crystal; space group; case; method; remark; result
PdNiIn2Bi; P3m1; +0.75% biaxial strain in the (10-10) plane; GGA-PBEsol; -; "mean density of states in a window of roughly ±0.2 eV centred on E_F 0.506 states/eV per atom; avg. in-plane stress (+ = tension) 0.553 GPa"
PbGeTe6; P4/mmm; +1.6% biaxial strain in the (110) plane; GGA-PBEsol; -; "mean density of states in a window of roughly ±0.2 eV centred on E_F 0.398 states/eV per atom; avg. in-plane stress (+ = tension) 0.889 GPa"
NiAg3O6; Cmmm; -; AM05; -; mean density of states in a window of roughly ±0.2 eV centred on E_F 0.748 states/eV per atom
Zr2Ta3NbN2; P4mm; -1.6% biaxial strain in the (001) plane; HSE06; -; mean density of states in a window of roughly ±0.2 eV centred on E_F 0.440 states/eV per atom
MoOBr2; C2/m; +3.6% biaxial strain in the (100) plane, other dimensions held; SG4; -; mean density of states in a window of roughly ±0.2 eV centred on E_F 0.437 states/eV per atom
Mg3CuZn2CdSi2; Amm2; -; r²SCAN; -; mean density of states in a window of roughly ±0.2 eV centred on E_F 0.291 states/eV per atom
Ru8Ni; I4/mmm; -; WC; -; mean density of states in a window of roughly ±0.2 eV centred on E_F 1.052 states/eV per atom
Ti3VB4; Cm; -; LAK; -; mean density of states in a window of roughly ±0.2 eV centred on E_F 0.433 states/eV per atom
AgTeS2; Pmn21; at 4 GPa; r²SCAN; -; mean density of states in a window of roughly ±0.2 eV centred on E_F 0.220 states/eV per atom
ScZr2Rh4Zn; R-3m; +3% biaxial strain in the (11-20) plane; r²SCAN; -; "mean density of states in a window of roughly ±0.2 eV centred on E_F 0.499 states/eV per atom; strain energy E_s 15.21 meV/atom; avg. in-plane stress (+ = tension) 4.868 GPa"
ZrTiSn2Se2; P4mm; at 3 GPa; N12; -; mean density of states in a window of roughly ±0.2 eV centred on E_F 0.415 states/eV per atom
SnS3; P4/nmm; -; OFR2; -; mean density of states in a window of roughly ±0.2 eV centred on E_F 0.294 states/eV per atom
β-CoGa; -; +0.75% biaxial strain in the (111) plane; GGA-PBEsol; -; "mean density of states in a window of roughly ±0.2 eV centred on E_F 0.709 states/eV per atom; average band velocity magnitude at E_F 2.610 10⁵ m/s; strain energy E_s 1.129 meV/atom; avg. in-plane stress (+ = tension) 2.951 GPa"
Mo2Cr2C3; C2/m; +1.5% uniaxial strain along [010]; r²SCAN; -; "mean density of states in a window of roughly ±0.2 eV centred on E_F 0.677 states/eV per atom; strain energy E_s 2.465 meV/atom; longitudinal stress in uniaxial tension (+) or compression (−) 4.609 GPa"
Al3NiS6; R-3; on the lattice of V3NiS6; r²SCAN; -; "mean density of states in a window of roughly ±0.2 eV centred on E_F 0.339 states/eV per atom; spin polarization around the Fermi energy 89.65 %; highest spin moment of any atom 0.953 μB"
Zn2VSe4; I-4; +2.4% biaxial strain in the (001) plane, other dimensions held; GGA-PBEsol; -; "mean density of states in a window of roughly ±0.2 eV centred on E_F 0.393 states/eV per atom; spin polarization around the Fermi energy 99.59 %; highest spin moment of any atom 1.077 μB; strain energy E_s 5.734 meV/atom; avg. in-plane stress (+ = tension) 1.658 GPa"
Ti3Co2Cu3; P-62m; -; GGA-PBEsol; -; mean density of states in a window of roughly ±0.2 eV centred on E_F 0.648 states/eV per atom
MgYCu2; P63/mmc; -; WC; -; mean density of states in a window of roughly ±0.2 eV centred on E_F 0.742 states/eV per atom
Mg5PrLu2; I4/mmm; -; mBEEF; doubtful; "mean density of states in a window of roughly ±0.2 eV centred on E_F 0.886 states/eV per atom; spin polarization around the Fermi energy 20.65 %"
GaSnBi2; Fm-3m; -; LDA; -; mean density of states in a window of roughly ±0.2 eV centred on E_F 0.611 states/eV per atom
TiAu4; I4/m; -2% biaxial strain in the (001) plane; r2SCAN+rVV10+SOC; doubtful: the average over energy may be far from the value at the Fermi level itself, and can even change the other way; mean density of states in a window of roughly ±0.2 eV centred on E_F 0.558 states/eV per atom
Sc3CoGa3Ge2; P-62m; -; r²SCAN; -; mean density of states in a window of roughly ±0.2 eV centred on E_F 0.284 states/eV per atom
HfWV2Si4; Pmm2; -; HSE06; -; mean density of states in a window of roughly ±0.2 eV centred on E_F 0.411 states/eV per atom
In4STe5; C2/m; -; optB88-vdW; -; mean density of states in a window of roughly ±0.2 eV centred on E_F 0.429 states/eV per atom
Ag5Al3; C2/m; -; r²SCAN; -; mean density of states in a window of roughly ±0.2 eV centred on E_F 0.244 states/eV per atom
Pb2Ge3; R3m; on the lattice of Sn2Ge3; r²SCAN; -; mean density of states in a window of roughly ±0.2 eV centred on E_F 0.103 states/eV per atom
Co2Pd3Fe; Pmm2; -; AM05; -; "mean density of states in a window of roughly ±0.2 eV centred on E_F 1.005 states/eV per atom; spin polarization around the Fermi energy -72.90 %; highest spin moment of any atom 2.938 μB"
Zr3AlN; Cmcm; -; r²SCAN; -; mean density of states in a window of roughly ±0.2 eV centred on E_F 0.525 states/eV per atom
Ba2UCuS6; Fm-3m; -; MGGAC; -; mean density of states in a window of roughly ±0.2 eV centred on E_F 0.795 states/eV per atom
V6WMn; Cmmm; -; OFR2; -; mean density of states in a window of roughly ±0.2 eV centred on E_F 1.162 states/eV per atom
Cs2ZnCl3F2; Amm2; -0.5% uniaxial strain along [010]; r²SCAN; -; mean density of states in a window of roughly ±0.2 eV centred on E_F 0.980 states/eV per atom
FeIr3Ni2; Cmmm; -; GGA-PBEsol; -; "mean density of states in a window of roughly ±0.2 eV centred on E_F 1.129 states/eV per atom; spin polarization around the Fermi energy 0.78 %; G_VRH 153.7 GPa; Young's modulus (Voigt–Reuss–Hill average) 393.0 GPa; highest spin moment of any atom 2.205 μB; Voigt-Reuss-Hill Poisson ratio ν_VRH 0.278"